formula & symmetry & case & functional & result \\
\hline
Zr2Fe2GeSb & I-42d, no. 122 & - & MACE-MPA-0 (machine-learned potential) & bulk elastic modulus 132 GPa \\
Ag2CdSiO4 & I-4, no. 82 & - & DFT-HSE06 & calculated E_g^dir 2.192 eV \\
CuInSe2 & R-3m & - & DFT-PBEsol & electronic density of states near the Fermi level (within about 0.4 eV) 0.441 states/eV per atom \\
Mg4TeSeS10 & P-1 & at 2 GPa & DFT-r2SCAN & mean atomic volume 20.4 Å^3/atom \\